Calculated properties

Within r²SCAN+rVV10, the orthorhombic CaTiO3(010)/tetragonal BaSrTi2O6(110) [perovskite (100)] interface is found to have a work of interfacial separation of 2.79 J m-2, a shortest distance across the interface of 1.91 Å and an interface dipole potential step ΔV of -2.22 eV.